{"formula": "Fe7Mn", "sg": "I4/mmm", "case": "applied [100]–[001] shear of +1.8%", "xc": "GGA-PBEsol", "net moment [μB/atom]": 1.95}
{"formula": "CoCuNi2Pd4", "sg": "P4mm", "case": "(001) biaxial strain, ε_∥ = +2%, ε_⊥ = 0", "xc": "r²SCAN", "remark": "doubtful: the k-mesh, or the interpolation on it, may be too coarse", "net moment [μB/atom]": 0.62}
{"formula": "CoNi2PtW2", "sg": "P4mm", "xc": "HSE06", "net moment [μB/atom]": 0.46}
{"formula": "Ag2Co2Ir3", "sg": "Cm", "case": "biaxial ε_∥ = -0.8%, (001) plane", "xc": "HSE06", "remark": "doubtful: it relaxed to a cell whose proportions differ from the given one's by over 8%", "net moment [μB/atom]": 0.88}